A Gd atom occupying a Nb lattice site in 2H-niobium(IV) sulfide (1/8 substitution) was studied in rVV10, where its density of states within about 0.4 eV of the Fermi level equals 0.628 states/eV per atom, its spin polarisation near the Fermi level equals 2.39 % and its largest spin moment on one atom equals 6.917 μB. An isolated sheet of GaInSe$_{2}$ (space group #156) (3-layer) was studied in HSE06@PBE (remark: doubtful), where its electron affinity equals 4.17 eV. Within TASK, V$_{2}$HgCdO$_{6}$ (space group #1) (remark: doubtful) is found to have a hole mass (harmonic mean over directions) of 0.739 m_e. Within HSE12, a neutral Ge-on-Mn antisite in Y3Mn2Ge7 (space group P2/m) (24-atom cell) is found to have a density of states within about 0.4 eV of the Fermi level of 0.332 states/eV per atom. A (010) slab of Ti$_{5}$As$_{2}$S (space group #55) (15.1 Å thick) was studied in r²SCAN, where its density of states within about 0.2 eV of the Fermi level equals 0.704 states/eV per atom. Within r2SCAN+D3(BJ)-ATM, Mo substituting for Nb in InNbO4 (space group P2/c) (1 in 4) is found to have a theoretical widest gap near the Fermi level of 2.475 eV and a theoretical gap between filled and empty levels of 0.502 eV. Within PBEsol, neutral antisite Sr on the Ba sublattice in Au$_{4}$SrBa$_{3}$ (space group #229) (32 atoms per supercell, pure elements as reference) is found to have a formation energy of -0.01 eV. A Sc atom occupying a Ta lattice site in PdTa (space group #129) (1/16 substitution) was studied in PET-MAD-S 1.6 (machine-learned potential), where its substitution energy equals -0.42 eV. Within WC, Tl$_{2}$NaKO$_{2}$ (space group #8) is found to have a theoretical widest gap near the Fermi level of 0.955 eV and a theoretical gap between filled and empty levels of 0.955 eV. Within PBEsol, Al$_{3}$AuLa$_{3}$Si$_{2}$ (space group #189) is found to have a volume of 21.9 Å³ per atom. A neutral Ga vacancy defect in Ga$_{4}$Rh$_{2}$Mg (space group #136) (28 atoms per supercell, pure elements as reference) was studied in PET-OMat-S (machine-learned potential), where its formation energy equals 1.56 eV. Within LDA, neutral antisite Ir on the Sc sublattice in InIrSc$_{2}$O$_{8}$ (space group #65) (24 atoms/cell) is found to have a density of states within about 0.4 eV of the Fermi level of 0.494 states/eV per atom.